* a-InGaZnO4 with interstitial H, 168-atom sample no. 8: DD-PBE0 (remark: a learned potential made the glass; not checked against measurements) (+1/-1) CTL below the CBM (minimum-energy site for each charge, hydridic H only at -1) -0.50 eV, energy of the conduction band minimum relative to the (+1/-1) transition level, between each charge state's most favourable site -0.27 eV